MgO, Be$_{Mg}$, neutral, Be relaxed off the site
functional: HSE06
distance from Be to O (the 3 nearest O among the neighbors of Be and of its starting site): 1.66 Å
stretching force constant between Be and O (the 3 nearest O among the neighbors of Be and of its starting site): 4.1 eV/Å²
distance from Be to O (the 4th to 6th nearest O among the neighbors of Be and of its starting site): 2.56 Å
stretching force constant between Be and O (the 4th to 6th nearest O among the neighbors of Be and of its starting site): -2.7 eV/Å²

GaInZnO$_4$ (R3m, rhombohedral), Be$_{Zn}$, ordered model, neutral
functional: r²SCAN
distance from Be to O (the nearest O): 1.71 Å
stretching force constant between Be and O (the nearest O): 2.0 eV/Å²
distance from Be to O (the 2nd to 4th nearest O): 1.75 Å
stretching force constant between Be and O (the 2nd to 4th nearest O): 0.9 eV/Å²
distance from Be to O (the 5th nearest O): 2.76 Å
stretching force constant between Be and O (the 5th nearest O): -0.8 eV/Å²

monoclinic HfO2 (P21/c), Be on Hf's site, charge -2, Be relaxed off the site, like an interstitial beside a vacancy
functional: r²SCAN
distance from Be to O (the nearest O among the neighbors of Be and of its starting site): 1.53 Å
stretching force constant between Be and O (the nearest O among the neighbors of Be and of its starting site): 12.0 eV/Å²
distance from Be to O (the 2nd nearest O among the neighbors of Be and of its starting site): 1.55 Å
stretching force constant between Be and O (the 2nd nearest O among the neighbors of Be and of its starting site): 9.9 eV/Å²
distance from Be to O (the 3rd nearest O among the neighbors of Be and of its starting site): 1.59 Å
stretching force constant between Be and O (the 3rd nearest O among the neighbors of Be and of its starting site): 7.7 eV/Å²